GeSb2Te4, two-dimensional structure, -2% uniaxial strain along a shortest lattice vector by DFT (LDA) (remark: doubtful) → electron affinity 4.83 eV
ordered PbS0.5Se0.5, two-dimensional structure, -0.8% biaxial strain in its plane by HSEsol (remark: doubtful) → electron affinity 2.78 eV